Relaxed structures from a DFT study of Cu on In's site at the P core of the 30° Shockley partial in InP (F-43m)

They can include metastable forms and reference structures, such as a clean host or a free molecule. Learned potentials proposed many of the starting structures, and made any amorphous part.

The defect in the dipole's cell (CuIn287P288, charge -2), relaxed in r2SCAN:
576
Lattice="22.3452 -20.4671 0.9988 21.172 20.4671 -0.9253 0 0 16.707" pbc="T T T"
P 13.007 9.79 -0.406
In 27.562 7.247 -0.255
P 27.543 9.796 -0.254
In 15.437 10.631 -0.275
In 29.933 10.761 -0.338
P 17.895 6.385 -0.228
P 25.152 6.381 -0.195
In 20.315 7.226 -0.192
P 20.287 9.782 -0.206
In 22.706 10.629 -0.201
P 15.47 13.194 -0.248
P 22.707 13.185 -0.161
In 17.897 14.043 -0.171
In 25.126 14.025 -0.196
In 25.22 3.827 -0.135
P 17.97 16.601 -0.076
P 25.145 16.585 -0.113
In 20.398 17.467 -0.055
In 15.837 0.422 0.034
In 22.934 0.414 0.023
P 13.513 -0.509 0.138
In 27.993 -2.977 0.234
In 13.432 -3.094 0.302
P 30.529 -7.227 0.391
P 32.976 -3.739 0.368
Cu 11.174 -6.561 0.482
In 32.949 -6.319 0.483
P 11.22 -4.288 0.488
P 8.97 -7.201 0.617
In 6.379 -3.028 0.739
In 35.419 -2.923 0.849
P 6.4 -0.454 0.873
In 4.074 0.461 0.994
P 42.966 -0.44 1.101
In 40.572 0.427 1.168
P 4.411 3.001 1.247
P 35.62 -0.392 1.28
In 6.866 3.824 1.308
P 6.923 6.386 1.423
In 35.923 3.9 1.518
P 9.983 -0.664 1.629
P 35.963 6.446 1.555
In 9.361 7.204 1.617
P 11.891 2.916 1.719
P 33.52 3.129 1.688
In 31.149 7.32 1.699
P 31.137 9.85 1.72
In 11.796 10.674 1.664
In 14.299 3.819 1.842
P 14.245 6.381 1.763
P 28.767 6.393 1.826
P 16.656 9.786 1.824
In 26.325 10.637 1.83
In 28.828 3.838 1.887
P 21.527 6.377 1.903
In 16.669 7.227 1.85
In 23.941 7.228 1.892
P 23.911 9.782 1.884
In 19.079 10.633 1.881
P 19.097 13.192 1.921
P 26.338 13.188 1.871
In 21.517 14.042 1.936
P 31.263 -0.451 1.978
P 19.181 2.973 1.952
P 26.428 2.972 1.957
In 21.594 3.821 1.967
P 21.574 16.602 2.03
In 23.994 17.46 1.997
P 24.173 -0.441 2.108
In 12.24 0.393 2.135
In 19.334 0.42 2.132
In 26.573 0.419 2.07
P 16.94 -0.435 2.183
P 19.53 -17.481 2.298
In 21.937 -16.618 2.251
P 22.004 -14.06 2.336
In 24.42 -13.211 2.342
In 21.98 -6.394 2.339
P 21.924 -3.838 2.263
In 17.066 -2.997 2.295
In 24.334 -2.993 2.27
In 33.508 0.665 2.332
In 17.191 -13.18 2.398
P 24.443 -10.651 2.373
P 17.191 -10.632 2.426
In 19.594 -9.79 2.376
In 26.863 -9.808 2.418
P 12.232 -7.191 2.404
P 19.573 -7.235 2.356
P 26.854 -7.248 2.385
In 14.637 -6.436 2.438
P 14.688 -3.863 2.396
P 29.231 -3.837 2.356
In 10.019 -3.179 2.402
In 31.651 -2.947 2.393
In 29.276 -6.394 2.46
P 31.728 -10.685 2.561
In 12.362 -9.702 2.554
P 34.164 -7.217 2.6
In 7.605 -6.473 2.625
In 36.601 -6.397 2.828
P 7.588 -3.905 2.77
In 7.851 0.406 2.795
P 36.661 -3.838 2.92
In 39.11 -3.006 3.018
P 2.979 -0.442 3.101
P 39.371 -0.457 3.237
In 0.594 0.433 3.162
In 36.981 0.381 3.349
P 8.139 2.92 3.38
P 37.096 2.963 3.57
In 10.593 3.719 3.745
P 10.585 6.309 3.728
In 34.767 7.297 3.657
In 32.381 3.998 3.804
P 32.342 6.521 3.791
In 13.002 7.212 3.833
P 13.007 9.788 3.772
In 29.94 10.677 3.815
In 27.562 7.248 3.914
P 27.531 9.799 3.916
In 15.433 10.637 3.902
P 15.458 13.201 3.929
P 15.524 2.966 3.968
P 30.036 2.972 3.963
In 17.949 3.813 4.025
In 25.218 3.827 4.037
P 17.889 6.373 3.951
P 25.155 6.382 3.978
In 20.31 7.223 3.986
P 20.291 9.781 3.97
In 22.71 10.635 3.974
P 22.729 13.195 4.012
In 17.886 14.042 4.011
In 25.152 14.046 3.965
In 30.122 0.395 4.105
P 22.815 2.97 4.063
P 17.948 16.601 4.114
P 25.205 16.612 4.058
In 20.373 17.463 4.126
P 20.578 -0.44 4.206
P 27.731 -0.45 4.197
In 15.649 0.413 4.233
In 22.97 0.418 4.188
P 23.133 -17.474 4.337
In 25.555 -16.616 4.342
In 20.705 -2.995 4.345
In 18.315 -16.623 4.396
P 25.629 -14.056 4.435
In 20.791 -13.206 4.43
P 23.203 -7.242 4.436
In 18.347 -6.4 4.444
P 18.308 -3.842 4.376
P 25.561 -3.846 4.378
In 27.98 -2.992 4.418
P 13.217 -0.447 4.366
P 18.385 -14.062 4.472
In 28.055 -13.212 4.502
P 20.808 -10.647 4.462
P 28.091 -10.647 4.518
In 15.983 -9.788 4.527
In 23.22 -9.8 4.457
P 15.95 -7.242 4.5
In 25.621 -6.402 4.462
P 32.991 -3.727 4.542
In 13.46 -3.013 4.461
P 13.585 -10.636 4.601
In 30.518 -9.796 4.629
P 30.533 -7.221 4.568
In 11.162 -6.404 4.573
In 32.953 -6.31 4.659
P 11.052 -3.795 4.67
P 8.746 -7.245 4.775
In 6.464 -3.019 4.884
In 35.459 -2.965 5.02
P 6.747 -0.447 4.991
In 4.308 0.418 5.133
In 33.595 0.659 5.13
P 42.885 -0.443 5.291
In 40.496 0.431 5.371
P 4.449 2.978 5.413
P 35.842 -0.468 5.483
In 6.89 3.809 5.462
P 6.934 6.376 5.585
In 35.95 3.906 5.676
P 35.971 6.452 5.735
In 9.365 7.204 5.786
In 11.796 10.675 5.839
P 11.84 2.881 5.925
P 33.564 3.107 5.862
P 14.23 6.358 5.944
In 31.143 7.311 5.899
P 31.129 9.848 5.908
In 14.27 3.789 6.031
In 28.816 3.839 6.029
P 28.759 6.395 5.999
In 16.658 7.215 6.026
P 16.651 9.778 5.997
In 26.323 10.624 6.012
P 19.189 2.973 6.126
P 26.418 2.972 6.13
In 21.601 3.821 6.143
P 21.529 6.376 6.079
In 23.943 7.224 6.066
P 23.908 9.779 6.06
In 19.076 10.627 6.056
P 19.101 13.186 6.092
P 26.311 13.177 6.057
In 21.522 14.042 6.104
P 31.47 -0.379 6.181
P 21.581 16.602 6.193
In 23.998 17.472 6.152
P 16.964 -0.441 6.281
P 24.146 -0.446 6.301
In 19.355 0.42 6.267
In 26.536 0.419 6.271
In 21.923 -16.615 6.43
P 21.919 -3.84 6.449
P 19.512 -17.478 6.476
P 21.998 -14.056 6.514
In 24.412 -13.2 6.52
P 24.444 -10.641 6.549
P 19.571 -7.234 6.539
In 21.98 -6.396 6.52
P 14.702 -3.864 6.533
P 29.258 -3.814 6.529
In 17.088 -2.999 6.453
In 24.33 -2.996 6.452
In 17.2 -13.182 6.574
P 17.197 -10.632 6.61
In 19.601 -9.789 6.557
In 26.866 -9.798 6.597
P 26.864 -7.236 6.562
In 14.745 -6.425 6.599
In 29.287 -6.377 6.636
In 31.681 -2.902 6.568
In 12.101 0.386 6.559
P 31.729 -10.685 6.736
In 12.381 -9.815 6.696
P 12.347 -7.273 6.682
P 34.162 -7.216 6.777
In 7.552 -6.459 6.884
In 9.943 -3.125 6.894
In 36.598 -6.4 7.018
P 7.535 -3.909 6.993
P 36.649 -3.842 7.128
In 39.09 -2.991 7.208
P 3.011 -0.429 7.187
In 7.691 0.433 7.225
In 0.617 0.434 7.277
P 39.312 -0.439 7.462
In 36.92 0.461 7.605
P 8.094 2.959 7.581
P 9.936 -0.645 7.74
P 37.096 3.015 7.762
In 34.761 7.29 7.841
In 10.563 3.737 7.943
P 10.576 6.321 7.907
P 13.007 9.79 7.948
In 32.365 3.913 7.954
P 32.351 6.462 7.962
In 12.997 7.215 8.01
In 29.92 10.649 8.014
P 15.553 2.972 8.142
P 29.998 3.004 8.129
P 17.896 6.387 8.126
In 27.555 7.226 8.099
P 20.288 9.783 8.148
P 27.518 9.779 8.098
In 15.437 10.631 8.079
P 15.47 13.194 8.105
In 30.177 0.459 8.21
P 22.811 2.967 8.244
In 17.965 3.832 8.197
In 25.219 3.822 8.218
P 25.146 6.376 8.158
In 20.316 7.227 8.162
In 22.706 10.63 8.152
P 22.707 13.186 8.192
In 17.898 14.043 8.183
In 25.122 14.032 8.156
P 25.137 16.589 8.239
P 27.783 -0.433 8.343
P 17.97 16.601 8.277
In 20.397 17.468 8.298
P 20.531 -0.434 8.393
In 15.853 0.432 8.388
In 22.935 0.413 8.376
P 23.14 -17.475 8.502
In 25.564 -16.618 8.499
In 20.691 -2.989 8.525
P 13.519 -0.488 8.494
In 18.328 -16.613 8.583
P 25.632 -14.058 8.6
In 20.795 -13.202 8.611
P 20.814 -10.644 8.641
In 23.225 -9.797 8.637
P 23.209 -7.239 8.613
In 18.351 -6.394 8.63
In 25.627 -6.395 8.638
P 18.288 -3.834 8.561
P 25.574 -3.838 8.553
In 27.993 -2.977 8.587
P 18.389 -14.055 8.654
In 28.061 -13.224 8.668
P 28.091 -10.657 8.692
In 15.979 -9.791 8.706
P 15.948 -7.236 8.702
P 30.529 -7.227 8.745
P 32.976 -3.738 8.722
In 13.546 -3.052 8.65
P 13.571 -10.626 8.801
In 30.517 -9.801 8.804
In 11.187 -6.579 8.838
In 32.949 -6.318 8.837
P 11.223 -4.058 8.846
P 8.739 -7.279 8.972
In 6.362 -3.017 9.088
In 35.418 -2.923 9.203
P 6.4 -0.448 9.224
In 4.069 0.462 9.347
P 42.966 -0.439 9.454
In 40.572 0.427 9.521
P 35.62 -0.391 9.633
P 4.41 3.001 9.6
In 6.865 3.826 9.661
P 6.923 6.387 9.776
In 35.924 3.899 9.875
P 35.963 6.446 9.919
P 9.979 -0.653 9.984
P 33.52 3.131 10.044
In 9.361 7.204 9.97
In 11.796 10.674 10.018
P 11.891 2.915 10.073
P 14.244 6.381 10.117
In 31.15 7.301 10.06
P 31.132 9.841 10.091
In 14.3 3.819 10.198
In 28.828 3.834 10.243
P 28.765 6.391 10.183
In 16.67 7.227 10.205
In 23.941 7.226 10.249
P 16.656 9.786 10.178
P 23.91 9.782 10.238
In 19.079 10.633 10.235
In 26.324 10.63 10.199
P 26.316 13.185 10.232
P 31.263 -0.45 10.332
P 19.182 2.974 10.307
P 26.428 2.971 10.311
In 21.595 3.821 10.322
P 21.527 6.377 10.258
P 19.098 13.192 10.274
In 21.519 14.043 10.293
In 26.573 0.418 10.424
P 21.573 16.602 10.383
In 23.991 17.462 10.357
P 16.941 -0.432 10.54
P 24.173 -0.441 10.463
In 12.243 0.396 10.502
In 19.338 0.421 10.488
In 21.937 -16.618 10.604
P 21.923 -3.838 10.618
In 24.335 -2.993 10.624
P 19.53 -17.481 10.652
P 22.004 -14.06 10.69
In 24.42 -13.211 10.696
P 24.443 -10.651 10.727
In 19.6 -9.79 10.732
P 19.573 -7.235 10.718
P 26.854 -7.247 10.739
In 21.982 -6.394 10.695
P 29.231 -3.837 10.71
In 17.088 -2.991 10.658
In 31.651 -2.946 10.746
In 33.508 0.667 10.687
In 17.193 -13.185 10.754
P 17.196 -10.634 10.785
In 26.863 -9.807 10.771
In 14.74 -6.417 10.812
In 29.275 -6.394 10.814
P 14.7 -3.853 10.771
In 9.979 -3.125 10.848
P 31.728 -10.685 10.915
In 12.382 -9.808 10.93
P 12.346 -7.264 10.98
P 34.165 -7.217 10.953
In 7.558 -6.444 11.088
P 7.564 -3.888 11.129
In 36.601 -6.397 11.181
In 7.836 0.415 11.157
P 36.661 -3.838 11.273
In 39.11 -3.006 11.372
P 2.98 -0.441 11.455
In 0.593 0.434 11.516
P 39.372 -0.457 11.591
In 36.981 0.381 11.704
P 8.139 2.924 11.732
P 37.097 2.963 11.926
In 34.768 7.3 12.027
In 10.596 3.72 12.102
P 10.585 6.309 12.081
P 13.007 9.788 12.126
In 32.381 4 12.161
P 32.343 6.523 12.154
In 13.002 7.212 12.187
In 29.941 10.677 12.204
P 15.524 2.965 12.323
P 30.037 2.973 12.319
P 17.889 6.373 12.305
P 25.155 6.382 12.334
In 20.31 7.223 12.341
In 27.563 7.248 12.275
P 20.291 9.781 12.324
P 27.532 9.799 12.278
In 15.433 10.637 12.256
In 22.71 10.635 12.332
P 15.458 13.201 12.283
In 25.152 14.047 12.346
P 22.815 2.971 12.417
In 17.949 3.813 12.381
In 25.218 3.827 12.392
P 22.729 13.195 12.369
In 17.887 14.042 12.365
P 25.203 16.612 12.415
In 22.97 0.418 12.542
In 30.122 0.396 12.46
P 17.948 16.6 12.467
In 20.373 17.463 12.481
P 20.578 -0.439 12.562
P 27.732 -0.449 12.551
In 15.648 0.413 12.594
P 23.132 -17.474 12.691
In 25.555 -16.615 12.696
P 18.308 -3.841 12.741
P 25.561 -3.846 12.732
In 20.706 -2.994 12.702
P 13.216 -0.447 12.727
In 18.316 -16.622 12.751
P 18.385 -14.062 12.829
P 25.629 -14.056 12.789
In 20.791 -13.206 12.785
P 20.808 -10.647 12.819
In 23.22 -9.8 12.812
P 23.203 -7.242 12.791
In 18.349 -6.399 12.812
In 25.621 -6.402 12.816
In 27.98 -2.991 12.772
In 28.055 -13.212 12.856
P 28.091 -10.647 12.871
In 15.983 -9.787 12.883
P 15.952 -7.239 12.896
P 30.533 -7.221 12.921
P 32.991 -3.727 12.896
In 13.462 -3.011 12.853
P 13.587 -10.632 13.001
In 30.518 -9.796 12.983
In 32.953 -6.31 13.012
In 11.161 -6.4 13.123
P 11.052 -3.79 13.056
P 8.742 -7.246 13.168
In 6.46 -3.016 13.274
In 35.459 -2.966 13.374
P 6.745 -0.445 13.351
In 4.306 0.419 13.491
In 33.595 0.659 13.485
P 42.885 -0.443 13.645
In 40.497 0.43 13.725
P 35.842 -0.469 13.837
P 4.448 2.979 13.767
In 6.889 3.808 13.82
P 6.934 6.376 13.939
In 35.95 3.909 14.032
P 35.972 6.452 14.098
In 9.366 7.204 14.14
P 33.565 3.107 14.217
In 11.796 10.675 14.193
P 11.84 2.88 14.278
P 14.23 6.358 14.298
In 31.144 7.333 14.261
P 31.136 9.861 14.282
In 14.269 3.788 14.387
In 28.816 3.845 14.385
P 21.53 6.376 14.433
P 28.763 6.399 14.356
In 16.657 7.215 14.38
In 23.944 7.225 14.423
P 16.651 9.778 14.351
P 23.91 9.779 14.415
In 19.076 10.626 14.41
In 26.324 10.63 14.382
P 19.1 13.186 14.445
P 26.328 13.18 14.42
P 31.47 -0.379 14.535
P 19.189 2.972 14.48
P 26.42 2.973 14.485
In 21.6 3.821 14.498
In 21.521 14.042 14.461
P 21.582 16.602 14.547
In 24.001 17.469 14.514
P 16.962 -0.445 14.636
In 19.351 0.418 14.623
In 26.536 0.42 14.625
P 24.147 -0.445 14.655
P 19.513 -17.478 14.83
In 21.923 -16.615 14.784
P 21.92 -3.839 14.804
In 17.066 -3.006 14.816
In 24.33 -2.996 14.806
P 21.999 -14.056 14.868
In 17.198 -13.176 14.93
In 24.413 -13.2 14.874
P 24.444 -10.642 14.903
In 19.596 -9.789 14.912
P 19.571 -7.234 14.901
P 26.864 -7.236 14.916
In 21.979 -6.396 14.876
P 14.69 -3.871 14.911
P 29.258 -3.814 14.883
In 31.681 -2.902 14.922
In 12.094 0.386 14.928
P 17.193 -10.627 14.969
In 26.866 -9.798 14.951
In 14.643 -6.444 14.976
In 29.288 -6.377 14.989
P 31.729 -10.686 15.089
In 12.362 -9.7 15.077
P 34.162 -7.217 15.13
P 12.249 -7.189 15.26
In 7.598 -6.485 15.346
In 9.979 -3.17 15.34
In 36.598 -6.4 15.371
P 7.546 -3.92 15.353
P 36.649 -3.843 15.481
P 3.01 -0.43 15.543
In 39.09 -2.992 15.561
In 0.618 0.434 15.632
In 7.698 0.427 15.588
P 39.312 -0.44 15.815
P 8.094 2.958 15.935
In 36.921 0.46 15.958
P 9.937 -0.651 16.097
P 37.098 3.013 16.115
In 34.753 7.318 16.195
In 10.563 3.736 16.297
In 32.364 3.919 16.307
P 10.576 6.321 16.26
P 32.352 6.464 16.315
In 12.997 7.215 16.364
P 15.551 2.967 16.495
P 29.999 3.005 16.482
In 30.177 0.46 16.564
P 22.813 2.969 16.598
In 17.961 3.83 16.55
P 20.532 -0.434 16.747
P 27.784 -0.433 16.697
P 23.14 -17.475 16.856
In 18.328 -16.612 16.936
In 25.565 -16.618 16.854
P 18.286 -3.835 16.915
P 25.575 -3.838 16.906
In 20.686 -2.989 16.878
P 18.389 -14.054 17.008
P 25.633 -14.058 16.954
In 20.794 -13.201 16.965
In 28.062 -13.225 17.023
P 28.092 -10.658 17.045
P 20.813 -10.644 16.995
In 23.224 -9.797 16.991
P 23.211 -7.24 16.967
In 18.325 -6.396 16.983
In 25.627 -6.395 16.992
In 15.956 -9.774 17.061
P 15.928 -7.226 17.057
P 13.555 -10.608 17.155
In 30.517 -9.802 17.158
